Within r²SCAN, Ca$_6$PtSn$_3$ (Immm) is found to have a formation energy per atom of -0.70 eV atom⁻¹.
Within r2SCAN+D4, P2O2F4 (P-1) is found to have a formation energy per atom of -2.42 eV atom⁻¹.
W2TeSeS2 (Pmn2_1) was studied in vdW-DF3-opt2, where its formation energy per atom equals -0.57 eV atom⁻¹.
TiNiPd$_2$ (Cmcm) (NSP calculation) was studied in r²SCAN, where its formation energy per atom equals -0.54 eV atom⁻¹.
Within r2SCAN+rVV10, LuThBi (P4/nmm) is found to have a formation energy per atom of -0.54 eV atom⁻¹.
Within r²SCAN, olivine-type Ca$_2$SiSe$_4$ is found to have a formation energy per atom of -1.55 eV atom⁻¹.
KLaSiSe$_4$ (P2$_1$) was studied in r²SCAN, where its formation energy per atom equals -1.51 eV atom⁻¹.
rock salt LiCl was studied in HSE, where its formation energy per atom equals -1.95 eV atom⁻¹. Experimentally, it has a formation enthalpy of -408.6 kJ/mol (298 K).
Within GGA-PBE, FeHfTa$_4$O$_{13}$ (Amm2) is found to have a formation energy per atom of -2.72 eV atom⁻¹.
YCuSe2 (P3m1) was studied in r²SCAN, where its formation energy per atom equals -1.42 eV atom⁻¹.
Ba$_3$Mg$_6$Pt$_2$Cu$_4$ (I4/mmm) was studied in r²SCAN, where its formation energy per atom equals -0.29 eV atom⁻¹.
Ni$_2$GaOF$_5$ (Pmn2$_1$) was studied in r2SCAN+U, where its formation energy per atom equals -2.37 eV atom⁻¹.
Within r2SCAN+rVV10, Li$_9$Mn$_2$P$_4$Cl (I4/m) is found to have a formation energy per atom of -0.90 eV atom⁻¹.
Within HSE, LuHfNbO$_6$ (Cc) is found to have a formation energy per atom of -3.34 eV atom⁻¹.
Within r²SCAN, Li$_2$Be$_3$GeN$_4$ (P$\bar{3}$m1) is found to have a formation energy per atom of -0.90 eV atom⁻¹.
SrBe$_2$Sb$_2$ (P$\bar{3}$m1) was studied in r²SCAN, where its formation energy per atom equals -0.41 eV atom⁻¹.
CuCrVO5 (C2/c) was studied in r²SCAN, where its formation energy per atom equals -2.04 eV atom⁻¹.
Within r2SCAN+rVV10, HgTlAs (Pnma) is found to have a formation energy per atom of 0.01 eV atom⁻¹.
Within r2SCAN+rVV10, KSrTaTcO$_6$ (F$\bar{4}$3m) is found to have a formation energy per atom of -2.73 eV atom⁻¹.
KAgCl$_2$ (I4$_1$/amd) was studied in r2SCAN+rVV10, where its formation energy per atom equals -1.45 eV atom⁻¹.
tetragonal double perovskite Sr$_2$ZnWO$_6$ was studied in HSEsol, where its formation energy per atom equals -2.60 eV atom⁻¹.
DyRhIn$_5$ (P4/mmm) was studied in r²SCAN, where its formation energy per atom equals -0.54 eV atom⁻¹.
Within GGA-PBE, YTa4Se4S4 (F-43m) is found to have a formation energy per atom of -1.00 eV atom⁻¹.
AgBaScSe3 (Cmcm) was studied in r2SCAN+rVV10, where its formation energy per atom equals -1.67 eV atom⁻¹.